First-principles data

Calculations on the gas-phase dissociative electron attachment e⁻ + MoCp2(OH) → MoCp(OH) + Cp⁻ with r2SCAN-D4//ωB97X-D3(BJ) (remark: not checked against measurements) yield a 0 K thermochemical threshold energy of 1.40 eV.